- K₂VCl₅Br in I4mm: HSE06 calculated bandgap energy 0.0 eV
- rutile PbO₂, shear strain of +1.5% between the [001] and [110] directions: PBEsol calculated bandgap energy 0.0 eV [expt.: unstrained PbO2 (β, P42/mnm): optical gap 1.7 eV]